Calculated properties

* Ag3Sc2Mg2 (0001) surface (R-3m), 21.3 Å slab: HSE06 hybrid DFT calculated VBM–CBM gap 0.00 eV
* RuMoGe4 (100) surface (P21/m), 12.6 Å slab: OFR2 calculated VBM–CBM gap 0.00 eV
* rutile TiO2 (001) surface (P42/mnm), 7.4 Å slab: HSE06 hybrid DFT calculated VBM–CBM gap 3.12 eV; vs experiment: bulk TiO2 (rutile, P42/mnm): band gap 3.0 eV (direct)
* Mg2Pb3S4Se (R-3m), (11-20) surface, 8.0 Å film: HSE06 hybrid DFT (remark: doubtful: the cells may differ in a second way, such as a distortion that only some of them made, so their differences needn't come from the stated change) calculated VBM–CBM gap 2.43 eV
* Sn2Mg5SrO (Cm): sX-LDA calculated VBM–CBM gap 0.00 eV
* Pd4Te (Fdd2): HSE06 hybrid DFT calculated VBM–CBM gap 0.00 eV
* NiY2Ge, (010)-oriented slab, film thickness ~8 Å, plane indexed on the ordered lattice: r2SCAN meta-GGA calculated VBM–CBM gap 0.00 eV
* EuI2 (Pnma): r2SCAN meta-GGA calculated VBM–CBM gap 1.40 eV
* Ba3NF3 (010) surface (P21/m), 6.0 Å slab: HSE06 hybrid DFT calculated VBM–CBM gap 1.89 eV
* Pd2ZrSr (P4/mmm): HSE06 hybrid DFT calculated VBM–CBM gap 0.00 eV
* Rh3Cu3Ni2 (Amm2): DFT-LDA calculated VBM–CBM gap 0.00 eV
* InZn2Sr (R3m): HSE06 hybrid DFT calculated VBM–CBM gap 0.00 eV
* KCl2 (010) surface (C2/m), 4.3 Å slab: TASK calculated VBM–CBM gap 3.50 eV
* AlFeLa2C (P4/mmm): rMS-RPBEl calculated VBM–CBM gap 0.00 eV
* In2Ba3Ge2 (100) surface (Immm), 11.2 Å slab: BEEF-vdW calculated VBM–CBM gap 0.00 eV
* Co3Mn3Si2 (11-20) surface (R3m), 5.9 Å slab: DFT-LDA calculated VBM–CBM gap 0.00 eV